{"compound": "GaMgN", "space_group": "P4/nmm, tetragonal", "method": "PBEsol", "density of states within about 0.2 eV of the Fermi energy [states/eV per atom]": 0.086}
{"compound": "fluorite-type nickel disilicide", "method": "PBEsol", "density of states within about 0.2 eV of the Fermi energy [states/eV per atom]": 0.304, "mean Fermi speed [10⁵ m/s]": 6.810}
{"compound": "(112̄0) NiCo₂Si₆ surface", "space_group": "P3̄m1, trigonal", "system": "7.5 Å film", "method": "LDA", "density of states within about 0.2 eV of the Fermi energy [states/eV per atom]": 0.536}
{"compound": "GaTa₂Sc₂As", "space_group": "F222, orthorhombic", "method": "PW91", "remark": "doubtful", "density of states within about 0.2 eV of the Fermi energy [states/eV per atom]": 0.392}
{"compound": "ZnCu", "space_group": "R3̄m, rhombohedral", "method": "PBEsol", "density of states within about 0.2 eV of the Fermi energy [states/eV per atom]": 0.271, "mean Fermi speed [10⁵ m/s]": 11.52}
{"compound": "AuPd", "space_group": "R3̄m, rhombohedral", "method": "PBEsol", "remark": "doubtful", "density of states within about 0.2 eV of the Fermi energy [states/eV per atom]": 0.675}
{"compound": "(100) CoThSi₃ surface", "space_group": "I4mm, tetragonal", "system": "12.4 Å film", "method": "PBEsol", "density of states within about 0.2 eV of the Fermi energy [states/eV per atom]": 0.412}
{"compound": "fcc actinium", "method": "PBEsol", "density of states within about 0.2 eV of the Fermi energy [states/eV per atom]": 1.922}
{"compound": "(111) fcc elemental tin surface", "system": "16.4 Å film", "method": "PBE", "density of states within about 0.2 eV of the Fermi energy [states/eV per atom]": 0.580}
{"compound": "(100) NbTi₄N₅ surface", "space_group": "I4/m, tetragonal", "system": "13.5 Å film", "method": "PBE", "density of states within about 0.2 eV of the Fermi energy [states/eV per atom]": 0.448}
{"compound": "(001) rocksalt columbium carbide surface", "space_group": "Fm3̄m, cubic", "system": "11.2 Å film", "method": "PBEsol", "density of states within about 0.2 eV of the Fermi energy [states/eV per atom]": 0.376}
{"compound": "NiPdCo", "space_group": "I4mm, tetragonal", "method": "PBE", "density of states within about 0.2 eV of the Fermi energy [states/eV per atom]": 1.109, "mean Fermi speed [10⁵ m/s]": 3.039, "near-E_F spin polarization [%]": -69.11, "Voigt–Reuss–Hill shear modulus [GPa]": 82.51, "modulus of elasticity (Hill average) [GPa]": 215.6, "stiffness matrix element C11 [GPa]": 322.9}